DFT results

PBEsol gives ScAlSi2O7 (space group C2, no. 5) (remark: doubtful) a hole mass (harmonic mean over directions) of 2.721 m_e.
r2SCAN+SOC predicts that SnWO5 (space group Pmc2_1, no. 26) ([001] axis strained uniaxially by +1%) has a hole mass (harmonic mean over directions) of 4.899 m_e, an energy relative to the unstrained cell of 0.168 meV/atom and a uniaxial stress, positive in tension of 0.351 GPa.